Computed values

| Compound | Symmetry | Method | Shortest distance from Pd to its first shell of neighbours [Å] | Longest distance from Pd to its first shell of neighbours [Å] |
|---|---|---|---|---|
| Ge2 Ni1 Pd1 | P21/m | DFT-PBE | 2.522 | 2.962 |
| Pd1 Pt1 Si2 | P21/m | DFT-PBE | 2.443 | 2.916 |
| Fe2 Mn1 Ni6 Pd3 | Pm | DFT-PBEsol | 2.500 | 2.681 |
| Pt3Pd5Ge8 | Pm | DFT-PBE | 2.510 | 3.027 |